Computed values

formula & symmetry & case & functional & remark & result \\
\hline
gas-phase reaction SiH3Br → SiH2Br + H & - & - & ωB97M-V//PBE0-D3(BJ) & - & DH_298 (bond dissociation enthalpy) 382.6 kJ/mol; reaction Gibbs free energy at 298 K and 1 bar 345 kJ/mol; reaction Gibbs free energy at 500 K and 1 bar 319 kJ/mol; reaction Gibbs free energy at 700 K and 1 bar 292 kJ/mol \\
aqueous C3H6NO2⁻ ion & - & singlet; ligand, in any protonation state: L-alaninate & B3LYP-D4/C-PCM with no outer waters & - & distance from the most positive H to its bonded N atom 1.022 Å; E_ZPE 247.6 kJ/mol \\
F-terminated Si(100)-(2×1) (one F per dimer atom) & - & etch step (*Si)2(*SiF)Si• + XeF2(g) → (*Si)2(*SiF)SiF + XeF(g) (the dangling bond taking F from XeF2), lateral cell size: 1.18 nm² & r2SCAN+rVV10 & not checked against measurements & ΔE_ads prior to reaction (< 0 when bound) -0.59 eV; relative energy of the separated products (separated reactants = 0) -3.17 eV; relative energy of the adsorbed product state (separated reactants = 0) -3.30 eV; energy required to desorb the volatile reaction product 0.13 eV \\
β-Si3N4 & - & O(N)-Ge(Si) associate, charge 0, spin 1/2, on the N site with 3 Si at a mean 1.73 Å, about Cs symmetry, nucleus: Si with 4 N at 1.71 to 1.76 Å, 2.78 Å from the atom with the most spin, mean of 2 alike & HSE & this charge is never the stable one; the isotropic part lacks core polarization & isotropic hyperfine constant a(²⁹Si) -0.89 MHz; anisotropic ²⁹Si hyperfine constant b (A∥ = a + 2b) -1.10 MHz \\
a Si vacancy near the interface of pseudomorphic Si0.75Ge0.25 on Si(001) & - & 7.5 Å into the Si from interface 1, at a site bonded to 4 Si & r²SCAN & one site in one model; one charge is only metastable; the same calculation in HSE06 missed its lab check & ε(+2/+1) − E_VBM, Si0.75Ge0.25 -0.26 eV; ε(+1/0) − E_VBM, Si0.75Ge0.25 -0.17 eV \\
the gas-phase dissociation SiMe3(acac) → SiMe2(acac) + CH3 & - & acac: acetylacetonato & r2SCAN-D4//ωB97X-D3(BJ) & not checked against measurements & ΔE_diss(0 K) 1.52 eV \\
zinc-blende GaP & F-43m & Mo on Ga's site & HSE & - & nearest-neighbour distance dNN of Mo (neighbour: P), charge +1 2.36 Å; off-center distance of the Mo dopant, charge state +1 0.09 Å; nearest-neighbour distance dNN of Mo (neighbour: P), charge 0 2.34 Å; off-center distance of the Mo dopant, charge state 0 0.06 Å; nearest-neighbour distance dNN of Mo (neighbour: P), charge -1 2.31 Å; off-center distance of the Mo dopant, charge state -1 0.01 Å \\
gas-phase dissociative ionization e⁻ + ZrCl(OMe)2 → ZrCl(OMe) + OCH3⁺ (rearranged) + 2 e⁻ & - & - & ωB97M-V//ωB97X-D3(BJ) & not checked against measurements; a ground state's spin is unsure & thermodynamic energy threshold E_thr at 0 K 12.38 eV \\
gaseous Al(NMe2) & - & name: (dimethylamido)aluminium & r2SCAN-D4//ωB97X-D3(BJ) & this method's mean absolute error is over its lab check's limit & vertical IP 8.01 eV \\
twin boundary on (11-27) in WC-type TaN & - & - & GGA-PBEsol & not checked against measurements & W_sep (work of separation) 4.47 J m⁻² \\
third intermediate in the aqueous cleavage of the Si-Si bond of SiH2(OH)-Si(SiH3)2GeH3 (a cluster model of SiGe) by HF2⁻ & - & 3 further explicit waters, etchant at 1 mol/L, associative path; at this point: with the bond broken and a new group on the center & ωB97M-V/SMD//B3LYP-D4 & - & intrinsic atomic orbital (IAO) charge on the Si center 1.44 e; IAO atomic charge on the departing Si atom -0.50 e; Wiberg bond order (WBO) of the new silicon–fluorine bond 0.60 \\
Cl atom loss from gaseous WCl(NH2) to form W(NH2) & - & - & CCSD(T)//ωB97X-D3(BJ) & not checked against measurements; a ground state's spin is unsure & ΔE_diss(0 K) 4.52 eV \\
AlIr & Pm-3m, no. 221 & N atoms randomly occupying interstitial sites, 2.8 per 100 lattice sites, initial site selected by a machine-learning potential & r2SCAN on PBEsol geometries & the interstitials may not be on their most stable site; many interstitials left their starting site & density of states at the Fermi level 0.16 states/(eV atom) \\
substitutional Ga on an Hf site near the amorphous HfO2/amorphous InGaZn4O7 interface & - & 6.1 Å from interface 1 in a-HfO2, coordinated by 7 O & HSE & one site in one model; a metastable level; this method missed its lab check; includes rebonding & Franck–Condon (vertical) transition level from charge 0 to -1, above Ev of a-InGaZn4O7 2.87 eV; E_relax after vertical transition (0 → -1) 1.60 eV; ΔQ between the relaxed geometries of charge states 0 and -1 17.0 amu^½ Å \\
clean TiN (100) facet & - & reaction [C6H6N]* + TiCl4 → Cl* + [C6H6N]TiCl3 at a full inhibitor layer of aniline (bound by aniline → C6H6N* + ½ H2; 4.5 per nm²), 1.78 nm² periodic slab model & r2SCAN+rVV10 & not checked against measurements; from a constrained structure, not a true saddle; its electronic state is in doubt; the true top may be higher & activation barrier from the adsorbed state 2.31 eV \\
formation of [TiCl2(H2O)4]²⁺ from [TiCl(H2O)5]³⁺ and Cl⁻ in aqueous solution with release of H2O & - & - & r2SCAN-D4/SMD//B3LYP-D4 with 12 explicit outer waters & the same calculation in ωB97M-V/SMD missed its lab check; the method's mean absolute error on like measurements is 1.9 log units & log10 of the association constant at 25 °C -5.2 \\
first transition state in the aqueous cleavage of the Si-Si bond of SiH(SiH3)2-SiH3 (a cluster model of silicon) by water (helped by H3PO4) & - & 3 further explicit waters, etchant at 1 mol/L, associative path; at this point: Si-O forms and 2 H transfers & ωB97M-V/SMD//B3LYP-D4 & - & Wiberg bond index of the Si–Si bond to the leaving group 0.74; intrinsic atomic orbital (IAO) charge on the Si center 0.33 e; IAO atomic charge on the departing Si atom 0.17 e; Si-O Wiberg bond order (forming bond) 0.33 \\
gaseous ZnCl2 & - & name: zinc dichloride & CCSD(T)//ωB97X-D3(BJ) & - & vertical IP 11.80 eV \\
amorphous SiO2 with 4.1 OH per nm² & - & methanethiol adsorbed, 1.45 nm² cell & r2SCAN+rVV10 & one patch of a glass that a learned potential made; the slab has a lower form & shortest adsorbate–surface S–H distance (S of the adsorbate, H of the surface) 2.36 Å; total Bader charge of the adsorbed molecule 0.07 e \\
ZnO (space group P63mc) doped with 2.6×10²¹ cm⁻³ Zr (6.25% of the Zn sublattice) & - & neutral dopants on a regular lattice, r2SCAN cell of the dopant-free crystal, SOC off & TASK on r2SCAN geometries & the same calculation in HSE06 missed its lab check & Fermi level with the valence band maximum set to zero 4.019 eV; increase in the optical gap ΔEg,opt 2.309 eV; electron optical mass 0.711 m0; ħω_p 3.20 eV \\
amorphous oxide of indium and tungsten, metal atomic ratio 5:1 & - & - & r²SCAN & a learned potential made the glass; not checked against measurements & mean mn* 0.343 m0; high-frequency relative permittivity (ε∞) 4.26; density 6.73 g/cm³ \\
surface reaction RuO(hfac)(ads) → RuO(ads) + hfac(ads) on Ru(0001) & - & hfac: hexafluoroacetylacetonate & optB88-vdW//rev-vdW-DF2 & the same calculation in rev-vdW-DF2 missed its lab check & activation energy from the adsorbed reactant 0.69 eV \\
EI fragmentation Si2H3 + e⁻ → [SiH]⁺ + SiH2 + 2e⁻ (gas phase) & - & parent molecule: disilenyl radical & ωB97M-V//ωB97X-D3(BJ) & not checked against measurements & thermodynamic energy threshold E_thr at 0 K 10.07 eV \\
gaseous BF2(OMe2) & - & name: (dimethyl ether)difluoroboron & ωB97M-V//ωB97X-D3(BJ) & not checked against measurements & IE_ad 4.82 eV \\